DFT results

| Crystal | System | Method | Remark | Result |
|---|---|---|---|---|
| free-standing monolayer 1H-WS2 with two S vacancies, one in each face and as close as they can be | in a periodic sheet of 79 atoms | r2SCAN+rVV10 | - | absolute HOMO level on the vacuum scale -5.91 eV; E_LUMO vs. vacuum -4.51 eV |
| one Sn atom on suspended single-layer 1H-WSe2 with a pair of neighbouring V_Se in the upper face | as adsorbed, incident from above, supercell with 79 atoms in the sheet | HSE06+rVV10 on r2SCAN+rVV10 geometries | - | energy of the highest occupied state referenced to the atom-side vacuum level -5.29 eV; E_LUMO vs. vacuum level on the side with the atom -4.43 eV |
| one silver atom on an unsupported 1H-WSe2 monolayer with a pair of selenium vacancies stacked directly above one another in the two faces | as adsorbed, periodic sheet model with 79 atoms | HSE06+rVV10 on r2SCAN+rVV10 geometries | - | energy of the highest occupied state referenced to the atom-side vacuum level -4.70 eV; E_LUMO vs. vacuum level on the side with the atom -3.83 eV |
| isolated Cr atom on free-standing monolayer 1H-MoS2 containing a tilt grain boundary of misorientation angle 21.8° made of 5- and 7-membered rings with S-S homoelemental bonds | as adsorbed, periodic sheet model with 120 atoms | r2SCAN+rVV10 | the cell has a second, opposite boundary | energy of the highest occupied state referenced to the atom-side vacuum level -5.50 eV; E_LUMO vs. vacuum level on the side with the atom -5.43 eV |
| single Re adatom on a free-standing pristine 1T-HfSe2 monolayer | as adsorbed, periodic sheet model with 48 atoms | HSE06+rVV10 on r2SCAN+rVV10 geometries | - | energy of the highest occupied state referenced to the atom-side vacuum level -5.44 eV; E_LUMO vs. vacuum level on the side with the atom -4.73 eV |
| isolated Ta atom on substrate-free 1T-SnS2 single layer with a cross-layer S vacancy pair on nearest-neighbour top and bottom sites | as adsorbed, periodic sheet model with 46 atoms | r2SCAN+rVV10 | - | energy of the highest occupied state referenced to the atom-side vacuum level -5.62 eV; E_LUMO vs. vacuum level on the side with the atom -5.26 eV |
| isolated Ti atom on substrate-free 1T-ZrS2 single layer with a cross-layer S vacancy pair on nearest-neighbour top and bottom sites | as adsorbed, periodic sheet model with 46 atoms | HSE06+rVV10 on r2SCAN+rVV10 geometries | - | energy of the highest occupied state referenced to the atom-side vacuum level -4.87 eV; E_LUMO vs. vacuum level on the side with the atom -4.42 eV |
| one Ti atom on substrate-free monolayer 1H-WSe2 with a W-centred vacancy complex that includes all six Se neighbours, three from each face | as adsorbed, periodic sheet model with 74 atoms | HSE06+rVV10 on r2SCAN+rVV10 geometries | - | energy of the highest occupied state referenced to the atom-side vacuum level -5.57 eV; E_LUMO vs. vacuum level on the side with the atom -5.14 eV |
| Zn adatom on free-standing single-layer hexagonal BN with a four-atom vacancy (one N plus its three nearest neighbours) whose 6 rim atoms are singly H-terminated | as adsorbed, periodic sheet model with 74 atoms | HSE06+rVV10 on r2SCAN+rVV10 geometries | - | energy of the highest occupied state referenced to the atom-side vacuum level -6.41 eV; E_LUMO vs. vacuum level on the side with the atom -1.44 eV |
| single W adatom on a free-standing pristine 1H-MoS2 monolayer | as adsorbed, periodic sheet model with 81 atoms | r2SCAN+rVV10 | - | energy of the highest occupied state referenced to the atom-side vacuum level -4.90 eV; E_LUMO vs. vacuum level on the side with the atom -4.41 eV |
| one Zn atom on a substrate-free 1H-WSe2 single layer with an isolated Se vacancy in the upper atomic plane of Se | as adsorbed, incident from above, supercell with 80 atoms in the sheet | r2SCAN+rVV10 | - | energy of the highest occupied state referenced to the atom-side vacuum level -5.44 eV; E_LUMO vs. vacuum level on the side with the atom -4.11 eV |
| one W atom adsorbed on 4% biaxially tensile-strained free-standing pristine monolayer 1H-WSe2 | as adsorbed, periodic sheet model with 81 atoms | r2SCAN+rVV10 | - | energy of the highest occupied state referenced to the atom-side vacuum level -4.66 eV; E_LUMO vs. vacuum level on the side with the atom -4.37 eV |
| single Nb atom on freestanding 1T-HfSe2 monolayer with one Se vacancy in the top Se layer | as adsorbed, incident from above, supercell with 47 atoms in the sheet | r2SCAN+rVV10 | - | energy of the highest occupied state referenced to the atom-side vacuum level -5.22 eV; E_LUMO vs. vacuum level on the side with the atom -4.65 eV |
| one Cu atom on free-standing monolayer h-BN with a single B vacancy, at 4% biaxial tension | where it lands, in a periodic sheet of 71 atoms | HSE06+rVV10 on r2SCAN+rVV10 geometries | - | energy of the highest occupied state referenced to the atom-side vacuum level -6.57 eV; E_LUMO vs. vacuum level on the side with the atom -4.38 eV |
| one Rh atom on free-standing monolayer 1H-WS2 with one W vacancy | where it lands, in a periodic sheet of 80 atoms | HSE06+rVV10 on r2SCAN+rVV10 geometries | - | energy of the highest occupied state referenced to the atom-side vacuum level -5.53 eV; E_LUMO vs. vacuum level on the side with the atom -4.77 eV |
| one Na atom on free-standing monolayer 1T-ZrS2 with two S vacancies, one in each face and as close as they can be | where it lands, in a periodic sheet of 46 atoms | r2SCAN+rVV10 | the spin state depends on the k-mesh | energy of the highest occupied state referenced to the atom-side vacuum level -5.18 eV; E_LUMO vs. vacuum level on the side with the atom -5.04 eV |
| single Sb adatom on a free-standing pristine 1T-ZrS2 monolayer | as adsorbed, periodic sheet model with 48 atoms | HSE06+rVV10 on r2SCAN+rVV10 geometries | the spin state depends on the k-mesh | energy of the highest occupied state referenced to the atom-side vacuum level -4.96 eV; E_LUMO vs. vacuum level on the side with the atom -4.70 eV |
| single Al atom on free-standing monolayer 1H-MoS2 with a V_MoS3 vacancy complex (one Mo and three neighbouring S, cut from the upper face) | as adsorbed, incident from above, supercell with 77 atoms in the sheet | HSE06+rVV10 on r2SCAN+rVV10 geometries | - | energy of the highest occupied state referenced to the atom-side vacuum level -5.99 eV; E_LUMO vs. vacuum level on the side with the atom -5.17 eV |
| one copper atom on an unsupported 1H-WSe2 monolayer with a pair of selenium vacancies stacked directly above one another in the two faces | as adsorbed, periodic sheet model with 79 atoms | HSE06+rVV10 on r2SCAN+rVV10 geometries | - | energy of the highest occupied state referenced to the atom-side vacuum level -4.79 eV; E_LUMO vs. vacuum level on the side with the atom -3.94 eV |
| lone ruthenium (Ru) atom on free-standing pristine monolayer h-BN, lattice stretched 4% in both in-plane directions | as adsorbed, periodic sheet model with 72 atoms | r2SCAN+rVV10 | - | energy of the highest occupied state referenced to the atom-side vacuum level -4.31 eV; E_LUMO vs. vacuum level on the side with the atom -2.80 eV |
| one Ta atom on free-standing pristine monolayer 1H-MoSe2 | where it lands, in a periodic sheet of 81 atoms | r2SCAN+rVV10 | - | energy of the highest occupied state referenced to the atom-side vacuum level -4.55 eV; E_LUMO vs. vacuum level on the side with the atom -3.94 eV |
| single Na atom on free-standing ML 1H-MoS2 with a pair of nearest-neighbour vacant S columns | as adsorbed, periodic sheet model with 77 atoms | r2SCAN+rVV10 | - | energy of the highest occupied state referenced to the atom-side vacuum level -5.12 eV; E_LUMO vs. vacuum level on the side with the atom -4.52 eV |
| single Mg atom on freestanding 1T-PtSe2 monolayer with one Se vacancy in the top Se layer | as adsorbed, incident from above, supercell with 47 atoms in the sheet | r2SCAN+rVV10 | - | energy of the highest occupied state referenced to the atom-side vacuum level -5.28 eV; E_LUMO vs. vacuum level on the side with the atom -4.71 eV |
| single Bi adatom on a free-standing pristine 1T-PtS2 monolayer | as adsorbed, periodic sheet model with 48 atoms | HSE06+rVV10 on r2SCAN+rVV10 geometries | - | energy of the highest occupied state referenced to the atom-side vacuum level -5.59 eV; E_LUMO vs. vacuum level on the side with the atom -4.60 eV |